Simulation summary

- FeH$_6$Li$_3$Na (R$\bar{3}$m, no. 166): DFT-r2SCAN mean Na Bader volume 10.4 Å3, mean Li Bader volume 3.5 Å3, mean Fe Bader volume 11.9 Å3, mean H Bader volume 11.6 Å3
- RbSb(CO3)2 (C2/c): DFT-r2SCAN mean Rb Bader volume 27.1 Å3, mean Sb Bader volume 19.5 Å3, mean C Bader volume 3.3 Å3, mean O Bader volume 16.5 Å3